Simulation summary

[LDA] tetragonal (P42/nmc) HfO2 with In on 6.25% of the cation sites and Ta on 6.25% of the cation sites, stress-free, one quasi-random Hf28In2Ta2O64 cell (remark: not checked against measurements): pseudocubic short-axis length = 5.015 Å, middle pseudocubic lattice parameter = 5.015 Å, long-axis lattice parameter of the pseudocubic cell = 5.130 Å
[LDA] Si:Hf0.5Zr0.5O2, tetragonal P42/nmc, 3.12% cation-site substitution with 3.12% O-site vacancies that are not charge-compensated, no applied stress, one SQS realization with cell contents Zr16Hf15SiO62 (remark: not checked against measurements): pseudocubic short-axis length = 5.006 Å, middle pseudocubic lattice parameter = 5.013 Å, long-axis lattice parameter of the pseudocubic cell = 5.082 Å
[LDA] tetragonal (P42/nmc) HfO2 with Sc on 18.8% of the cation sites and compensating vacancies on 4.69% of the O sites, stress-free, one quasi-random Hf26Sc6O61 cell (remark: not checked against measurements; the tetragonal cell is distorted, and is tetragonal only on average; nearer to cubic than to tetragonal): pseudocubic short-axis length = 5.011 Å, middle pseudocubic lattice parameter = 5.014 Å, long-axis lattice parameter of the pseudocubic cell = 5.024 Å
[LDA] HfO2:Ta,N (P21/c monoclinic) with 6.25% cation-site Ta and 3.12% anion-site N, no applied stress, one SQS realization with cell contents Hf30Ta2O62N2 (remark: not checked against measurements): pseudocubic short-axis length = 5.043 Å, middle pseudocubic lattice parameter = 5.129 Å, long-axis lattice parameter of the pseudocubic cell = 5.219 Å
[r²SCAN+rVV10] non-polar orthorhombic (Pbcn) HfO2 with Gd on 6.25% of the cation sites, Ti on 3.12% of the cation sites and compensating vacancies on 1.56% of the O sites, stress-free, one quasi-random Hf29Gd2TiO63 cell (remark: not checked against measurements): pseudocubic short-axis length = 4.966 Å, middle pseudocubic lattice parameter = 5.193 Å, long-axis lattice parameter of the pseudocubic cell = 5.645 Å
[LDA] monoclinic (P21/c) HfO2 with Ca on 3.12% of the cation sites and compensating vacancies on 1.56% of the O sites, clamped to the polar phase's (001) plane at -2% biaxial strain, in its own lowest orientation, one quasi-random Hf31CaO63 cell (remark: not checked against measurements): pseudocubic short-axis length = 4.881 Å, middle pseudocubic lattice parameter = 5.082 Å, long-axis lattice parameter of the pseudocubic cell = 5.312 Å
[r²SCAN] antipolar orthorhombic (Pbca) Hf0.5Zr0.5O2 with Ti on 6.25% of the cation sites, clamped to the polar phase's (001) plane at 0% biaxial strain, in its own lowest orientation, one quasi-random Hf15Zr15Ti2O64 cell (remark: not checked against measurements): pseudocubic short-axis length = 5.004 Å, middle pseudocubic lattice parameter = 5.031 Å, long-axis lattice parameter of the pseudocubic cell = 5.265 Å
[PBEsol] Ge+Ti co-substituted Hf0.5Zr0.5O2 with the tetragonal P42/nmc structure (cation-site fractions: 3.12% Ge, 3.12% Ti), no applied stress, one SQS realization with cell contents Hf15Zr15GeTiO64 (remark: not checked against measurements): pseudocubic short-axis length = 5.048 Å, middle pseudocubic lattice parameter = 5.051 Å, long-axis lattice parameter of the pseudocubic cell = 5.185 Å
[LDA] tetragonal (P42/nmc) ZrO2 with Ca on 6.25% of the cation sites and compensating vacancies on 3.12% of the O sites, stress-free, one quasi-random Zr30Ca2O62 cell (remark: not checked against measurements): pseudocubic short-axis length = 5.046 Å, middle pseudocubic lattice parameter = 5.055 Å, long-axis lattice parameter of the pseudocubic cell = 5.089 Å
[r²SCAN+rVV10] monoclinic HfO2, space group P21/c, with La on 12.5% and Ta on 12.5% of cation sites, no applied stress, one SQS realization with cell contents Hf24La4Ta4O64 (remark: not checked against measurements): pseudocubic short-axis length = 5.143 Å, middle pseudocubic lattice parameter = 5.261 Å, long-axis lattice parameter of the pseudocubic cell = 5.268 Å
[LDA] ZrO2 + 6.25 at.% Ti (cation basis), orthorhombic Pbca, antipolar, Zr30Ti2O64 SQS supercell, one configuration, matched to the polar phase's (111) plane at +2% biaxial strain, own lowest-energy orientation (remark: not checked against measurements): pseudocubic short-axis length = 5.017 Å, middle pseudocubic lattice parameter = 5.052 Å, long-axis lattice parameter of the pseudocubic cell = 5.239 Å
[r²SCAN+rVV10] antipolar orthorhombic ZrO2 (space group Pbca) in which yttrium and titanium substitute for 6.25% and 3.12% of the cations, respectively, and 1.56% of the oxygen sites are left empty to compensate, no applied stress, one SQS realization with cell contents Zr29Y2TiO63 (remark: not checked against measurements): pseudocubic short-axis length = 5.057 Å, middle pseudocubic lattice parameter = 5.084 Å, long-axis lattice parameter of the pseudocubic cell = 5.266 Å
[r²SCAN] titanium-doped Hf0.5Zr0.5O2, orthorhombic, space group Pbcn (No. 60), 18.8% cation-site doping, no applied stress, one SQS realization with cell contents Hf13Zr13Ti6O64 (remark: not checked against measurements): pseudocubic short-axis length = 4.879 Å, middle pseudocubic lattice parameter = 5.162 Å, long-axis lattice parameter of the pseudocubic cell = 5.686 Å
[PBEsol] tetragonal P42/nmc HfO2 with Nd substituting 6.25% of the cation sites and charge-compensating vacancies on 1.56% of the O sites, Hf30Nd2O63 SQS supercell, one configuration, matched to the polar phase's (111) plane at 0% biaxial strain, own lowest-energy orientation (remark: not checked against measurements; the tetragonal cell is distorted, and is tetragonal only on average): pseudocubic short-axis length = 5.096 Å, middle pseudocubic lattice parameter = 5.106 Å, long-axis lattice parameter of the pseudocubic cell = 5.151 Å
[PBEsol] tetragonal P42/nmc ZrO2 with Co substituting 6.25% of the cation sites and charge-compensating vacancies on 3.12% of the O sites, no applied stress, one SQS realization with cell contents Zr30Co2O62 (remark: not checked against measurements): pseudocubic short-axis length = 5.066 Å, middle pseudocubic lattice parameter = 5.070 Å, long-axis lattice parameter of the pseudocubic cell = 5.148 Å
[r²SCAN+rVV10] HfO2:Pb (9.38 cat%) in the monoclinic P21/c phase with compensating V_O on 4.69% of sites, no applied stress, one SQS realization with cell contents Hf29Pb3O61 (remark: not checked against measurements): pseudocubic short-axis length = 5.052 Å, middle pseudocubic lattice parameter = 5.230 Å, long-axis lattice parameter of the pseudocubic cell = 5.271 Å
[LDA] tetragonal P42/nmc HfO2 with Yb substituting 6.25% of the cation sites and charge-compensating vacancies on 1.56% of the O sites, no applied stress, one SQS realization with cell contents Hf30Yb2O63 (remark: not checked against measurements): pseudocubic short-axis length = 5.016 Å, middle pseudocubic lattice parameter = 5.023 Å, long-axis lattice parameter of the pseudocubic cell = 5.080 Å
[r²SCAN] Ga+V co-substituted ZrO2 with the tetragonal P42/nmc structure (cation-site fractions: 6.25% Ga, 6.25% V), no applied stress, one SQS realization with cell contents Zr28Ga2V2O64 (remark: not checked against measurements; the tetragonal cell is distorted, and is tetragonal only on average): pseudocubic short-axis length = 5.083 Å, middle pseudocubic lattice parameter = 5.097 Å, long-axis lattice parameter of the pseudocubic cell = 5.241 Å
[PBEsol] monoclinic (P21/c) HfO2 with Se on 6.25% of the anion sites, variable-cell relaxation to zero stress, Hf32O60Se4 supercell (remark: not checked against measurements): pseudocubic short-axis length = 5.229 Å, middle pseudocubic lattice parameter = 5.246 Å, long-axis lattice parameter of the pseudocubic cell = 5.287 Å
[r²SCAN] HfO2:Cd (3.12 cat%) in the monoclinic P21/c phase with compensating V_O on 1.56% of sites, no applied stress, one SQS realization with cell contents Hf31CdO63 (remark: not checked against measurements): pseudocubic short-axis length = 5.123 Å, middle pseudocubic lattice parameter = 5.184 Å, long-axis lattice parameter of the pseudocubic cell = 5.304 Å
[r²SCAN+rVV10] antipolar orthorhombic Hf0.5Zr0.5O2 (space group Pbca) in which lanthanum and gallium substitute for 3.12% and 3.12% of the cations, respectively, and 1.56% of the oxygen sites are left empty to compensate, no applied stress, one SQS realization with cell contents Hf15Zr15LaGaO63 (remark: not checked against measurements): pseudocubic short-axis length = 5.015 Å, middle pseudocubic lattice parameter = 5.078 Å, long-axis lattice parameter of the pseudocubic cell = 5.239 Å
[PBEsol] antipolar orthorhombic (Pbca) HfO2 where Ta fills 12.5% and charge-compensating vacancies fill 3.12% of the cation sites, no applied stress, one SQS realization with cell contents Hf27Ta4O64 (remark: not checked against measurements): pseudocubic short-axis length = 4.969 Å, middle pseudocubic lattice parameter = 5.037 Å, long-axis lattice parameter of the pseudocubic cell = 5.202 Å
[PBEsol] Pbcn-phase Hf0.5Zr0.5O2 supercell with substitutional doping of 6.25 Ta per 100 cations and 3.12 N per 100 anions, no applied stress, one SQS realization with cell contents Hf15Zr15Ta2O62N2 (remark: not checked against measurements): pseudocubic short-axis length = 4.937 Å, middle pseudocubic lattice parameter = 5.188 Å, long-axis lattice parameter of the pseudocubic cell = 5.693 Å
[r²SCAN+rVV10] Ca-doped antipolar orthorhombic Pbca ZrO2 with 3.12% Ca on the cation sites and 1.56% charge-compensating O vacancies on the O sites, Zr31CaO63 SQS supercell, one configuration, matched to the polar phase's (001) plane at -2% biaxial strain, own lowest-energy orientation (remark: not checked against measurements): pseudocubic short-axis length = 4.963 Å, middle pseudocubic lattice parameter = 5.167 Å, long-axis lattice parameter of the pseudocubic cell = 5.276 Å